Calculated properties

Al4InGaN2 (aluminum indium gallium nitride) (space group No. 187); MS0; ΔH_f -0.4 eV per atom
Ti-Mo-Ru-Co compound Ti3MoRu3Co (space group No. 99); DFT (PBEsol); near-Fermi-level density of states (DOS, window half-width ≈ 0.2 eV) 0.612 states/eV per atom; spin polarization near the Fermi level -4.13 %; Voigt–Reuss–Hill shear modulus 91.70 GPa; Hill-averaged Young's modulus 243.1 GPa; elastic stiffness constant C11 365.1 GPa; elastic stiffness constant C12 120.5 GPa
BaSrCaPbSe4 (space group P1); PET-MAD-S 1.6+D3(BJ) (machine-learned potential); Voigt–Reuss–Hill shear modulus 29.65 GPa; Hill-averaged Young's modulus 73.76 GPa; Γ-point frequency of the computational cell's topmost phonon branch 204.4 cm⁻¹; energy difference ΔE with respect to the P2/m ordered configuration -8.489 meV atom⁻¹; Poisson's ratio ν_H in the Hill approximation 0.244; aggregate compressional wave velocity V_P 4.017 km/s
Ti3C2O (space group No. 12); DFT-LDA; near-Fermi-level density of states (DOS, window half-width ≈ 0.4 eV) 0.349 states/eV per atom
Pb2SnSiP4 (space group I-4); GLLB-SC; average electron effective mass 0.34 m0
LiS (lithium sulfide) (space group No. 194), (0001) biaxial strain, ε = +1.5%; vdW-DF3-opt1; average electron effective mass 0.54 m0
Zr2Mn6B (zirconium manganese boride) (space group No. 225); DFT (PBEsol); ΔH_f 0.0 eV per atom
Cu2ZnSi2 (copper zinc silicide) (space group No. 12), (001) biaxial strain, ε = +2%; r2SCAN meta-GGA; near-Fermi-level density of states (DOS, window half-width ≈ 0.2 eV) 0.307 states/eV per atom; average of the two in-plane principal stresses (tension taken as positive) 3.181 GPa